Simulation summary

Q: What does HSE06 ΔSCF on r2SCAN+rVV10 geometries give for a surface Hf atom (bonded to 6 O, and to N of the adsorbate; 0.9 Å below the adsorbate-free surface's top heavy atom) beside the adsorbed product of the step O-H* + Ta(NtBu)(NEt2)3 → O-Ta(NtBu)(NEt2)2* + HNEt2 on monoclinic HfO2(001) hydroxylated to 7.6 bridged OH groups/nm² (coverage 0.95 per nm²) (remark: its lab check passed, but had no case like this; its calibration, in a metal, may not carry over; the product may have lower forms; less sure for a transition metal in a compound)?
A: The Hf 4f7/2 BE (vs. E_vac of the adsorbate-free surface, one-point calibration to experiment) is 21.35 eV.